Relaxed structures from a DFT study of CHCHCCHC adsorbed on Al-terminated NiAl(100)

They can include metastable forms and reference structures, such as a clean host or a free molecule. Learned potentials proposed many of the starting structures, and made any amorphous part.

A slab (Al48C5H3Ni36), relaxed in rev-vdW-DF2 with the first 48 atoms held:
92
Lattice="10.3862 0 0 -3.9947 9.5872 0 0 0 25" pbc="T T F"
Al 1.997 0.4 6
Al 5.992 1.198 6
Al -0.399 1.997 6
Al 3.595 2.796 6
Al 7.59 3.595 6
Al 1.198 4.394 6
Al 5.193 5.193 6
Al -1.198 5.992 6
Al 2.796 6.791 6
Al 6.791 7.59 6
Al 0.399 8.389 6
Al 4.394 9.188 6
Ni 0 0 7.44
Ni 3.995 0.799 7.44
Ni 7.989 1.598 7.44
Ni 1.598 2.397 7.44
Ni 5.593 3.196 7.44
Ni -0.799 3.995 7.44
Ni 3.196 4.794 7.44
Ni 7.19 5.593 7.44
Ni 0.799 6.392 7.44
Ni 4.794 7.19 7.44
Ni -1.598 7.989 7.44
Ni 2.397 8.788 7.44
Al 1.997 0.4 8.881
Al 5.992 1.198 8.881
Al -0.399 1.997 8.881
Al 3.595 2.796 8.881
Al 7.59 3.595 8.881
Al 1.198 4.394 8.881
Al 5.193 5.193 8.881
Al -1.198 5.992 8.881
Al 2.796 6.791 8.881
Al 6.791 7.59 8.881
Al 0.399 8.389 8.881
Al 4.394 9.188 8.881
Ni 0 0 10.321
Ni 3.995 0.799 10.321
Ni 7.989 1.598 10.321
Ni 1.598 2.397 10.321
Ni 5.593 3.196 10.321
Ni -0.799 3.995 10.321
Ni 3.196 4.794 10.321
Ni 7.19 5.593 10.321
Ni 0.799 6.392 10.321
Ni 4.794 7.19 10.321
Ni -1.598 7.989 10.321
Ni 2.397 8.788 10.321
Al 6.806 7.609 11.746
Al 1.981 0.352 11.769
Al 5.987 1.223 11.771
Al -0.392 1.974 11.762
Al 3.626 2.818 11.764
Al 7.604 3.585 11.763
Al 1.226 4.409 11.778
Al 5.178 5.181 11.756
Al -1.159 5.999 11.784
Al 2.756 6.785 11.784
Al 0.366 8.358 11.794
Al 4.378 9.22 11.771
Ni 1.659 2.352 13.149
Ni 7.189 5.604 13.078
Ni 4.782 7.207 13.085
Ni 3.938 0.804 13.176
Ni -0.753 3.967 13.161
Ni 2.359 8.809 13.168
Ni 7.99 1.644 13.32
Ni 5.678 3.242 13.319
Ni 3.222 4.837 13.309
Ni 6.339 9.552 13.284
Ni 0.823 6.378 13.441
Ni -1.621 7.88 13.428
Al 1.965 0.376 14.603
Al 5.911 1.197 14.598
Al -0.316 2.006 14.598
Al 3.613 2.795 14.584
Al 1.239 4.303 14.616
Al 5.237 5.194 14.63
Al 6.678 7.522 14.596
Al 0.414 8.446 14.641
Al 7.67 3.611 14.699
Al -1.231 5.855 14.684
Al 2.871 6.858 14.699
Al 4.298 9.304 14.678
C 4.261 7.742 15.845
C 6.076 6.098 16.233
C 8.196 4.774 16.287
C 5.388 7.313 16.571
C 7.285 5.692 16.855
H -1.383 4.444 16.958
H 5.831 7.984 17.331
H 7.555 6.179 17.809

A slab (Al48C5H3Ni36), relaxed in rev-vdW-DF2 with the first 48 atoms held:
92
Lattice="10.3862 0 0 -3.9947 9.5872 0 0 0 25" pbc="T T F"
Al 1.997 0.4 6
Al 5.992 1.198 6
Al -0.399 1.997 6
Al 3.595 2.796 6
Al 7.59 3.595 6
Al 1.198 4.394 6
Al 5.193 5.193 6
Al -1.198 5.992 6
Al 2.796 6.791 6
Al 6.791 7.59 6
Al 0.399 8.389 6
Al 4.394 9.188 6
Ni 0 0 7.44
Ni 3.995 0.799 7.44
Ni 7.989 1.598 7.44
Ni 1.598 2.397 7.44
Ni 5.593 3.196 7.44
Ni -0.799 3.995 7.44
Ni 3.196 4.794 7.44
Ni 7.19 5.593 7.44
Ni 0.799 6.392 7.44
Ni 4.794 7.19 7.44
Ni -1.598 7.989 7.44
Ni 2.397 8.788 7.44
Al 1.997 0.4 8.881
Al 5.992 1.198 8.881
Al -0.399 1.997 8.881
Al 3.595 2.796 8.881
Al 7.59 3.595 8.881
Al 1.198 4.394 8.881
Al 5.193 5.193 8.881
Al -1.198 5.992 8.881
Al 2.796 6.791 8.881
Al 6.791 7.59 8.881
Al 0.399 8.389 8.881
Al 4.394 9.188 8.881
Ni 0 0 10.321
Ni 3.995 0.799 10.321
Ni 7.989 1.598 10.321
Ni 1.598 2.397 10.321
Ni 5.593 3.196 10.321
Ni -0.799 3.995 10.321
Ni 3.196 4.794 10.321
Ni 7.19 5.593 10.321
Ni 0.799 6.392 10.321
Ni 4.794 7.19 10.321
Ni -1.598 7.989 10.321
Ni 2.397 8.788 10.321
Al -0.371 1.977 11.74
Al 1.229 4.372 11.743
Al 2.816 6.781 11.744
Al 1.987 0.382 11.823
Al 5.967 1.212 11.759
Al 3.6 2.775 11.795
Al 7.56 3.626 11.758
Al 5.206 5.199 11.8
Al -1.232 6.017 11.758
Al 6.79 7.608 11.819
Al 0.37 8.386 11.756
Al 4.419 9.18 11.754
Ni 7.995 1.624 13.067
Ni -0.79 3.999 13.073
Ni 0.787 6.341 13.1
Ni 2.399 8.801 13.109
Ni 3.216 4.791 13.247
Ni 4.02 0.723 13.31
Ni 1.57 2.417 13.289
Ni 5.604 3.157 13.339
Ni 7.227 5.604 13.337
Ni 4.764 7.233 13.294
Ni 10.309 0.053 13.427
Ni -1.586 7.942 13.364
Al 1.999 0.416 14.649
Al -0.474 2.123 14.596
Al 3.596 2.76 14.63
Al 7.577 3.565 14.631
Al 5.178 5.208 14.632
Al 2.742 6.835 14.565
Al 0.469 8.284 14.597
Al 6.009 1.131 14.675
Al 1.309 4.468 14.656
Al -1.119 5.903 14.683
Al 6.763 7.592 14.665
Al 4.267 9.256 14.659
C -0.242 4.511 15.836
C 8.479 2.722 16.235
C 7.165 0.597 16.27
C -0.685 3.395 16.572
C 8.069 1.511 16.852
H 2.835 9.375 16.935
H -0.017 2.947 17.332
H 8.548 1.24 17.81
